Computed values

Compound, Case, Theory, Remark, Result
a-InGaZnO4, "Ga atom (with a share of the trapped electrons; neighbours O at 1.85, 1.90 and 1.93 Å; nearest metal In at 2.91 Å; 3.12 Å from the defect) at an O vacancy holding one H (charge -1; as H on metal; the missing O was bonded to 2 In and 1 Ga; nearest metals In at 1.9 Å, In at 2.5 Å, Ga at 3.1 Å, Ga at 3.7 Å and Ga at 3.8 Å)", r2SCAN, "such values missed their lab check; a learned potential made the glass; it may ionize in a larger cell; metals trap two of the electrons, and in HSE06 such forms are almost never as stable as charge +1", quadrupole coupling C_Q of ⁷¹Ga 12.3 MHz; field-gradient asymmetry η 0.57
amorphous InGaZnO_x (In/Ga/Zn molar ratio 2/1/3), "Ga atom (bonded to 4 O at 1.82 to 1.90 Å), defect-free quenched configuration #2", r2SCAN, such values missed their lab check; a learned potential made the glass, quadrupole coupling C_Q of ⁷¹Ga 18.5 MHz; field-gradient asymmetry η 0.38
a-Ga2O3, "Ga atom (neighbours O at 1.76, 1.83, 1.86 and 1.90 Å; nearest metal Ga at 2.71 Å; 3.0 Å from the defect) at an O vacancy (charge +2; the missing O was bonded to 3 Ga; nearest metals Ga at 2.1 Å, Ga at 2.4 Å, Ga at 3.0 Å, Ga at 3.2 Å and Ga at 3.5 Å)", LAK on r²SCAN geometries, such values missed their lab check; a learned potential made the glass; the structure isn't a minimum in HSE06; includes a lasting rearrangement of the glass, quadrupole coupling C_Q of ⁷¹Ga -24.9 MHz; field-gradient asymmetry η 0.28
a-InGaO (In:Ga = 2:1), "Ga atom (bonded to 4 O; 3.02 Å from the defect) at interstitial H (charge -1; as H on metal; nearest metals Ga at 1.8 Å, In at 1.8 Å, In at 2.9 Å, Ga at 3.0 Å and Ga at 3.3 Å)", LAK on r²SCAN geometries, such values missed their lab check; a learned potential made the glass; usually not the lowest form at this charge, quadrupole coupling C_Q of ⁷¹Ga -10.8 MHz